reaction Rh(EtCp)(cod)* → Rh(cyclo[CCH2CH2CHCHCH2CH2CH])(EtCp)* + H* on Rh(211) precovered with 7.9 NH per nm², 1.78 nm² cell, cod: 1,5-cyclooctadiene by optB88-vdW//rev-vdW-DF2 (remark: the same calculation in rev-vdW-DF2 missed its lab check on clean surfaces' barriers; any barrier to entering the layer is left out) → apparent activation barrier, referenced to the gas-phase reactant -0.47 eV
conversion of surface-bound CH3OH to surface-bound CH2OH and one H adatom on Mo(110) with acac preadsorbed at an areal density of 2.3 nm⁻², 1.75 nm² cell, acac: acetylacetonate by optB88-vdW//rev-vdW-DF2 (remark: the same calculation in rev-vdW-DF2 missed its lab check on clean surfaces' barriers; the layer has a lower arrangement that the search missed; the barrier may be too high, as the path starts above the reactants' lowest state; any barrier to entering the layer is left out) → apparent activation barrier, referenced to the gas-phase reactant 0.43 eV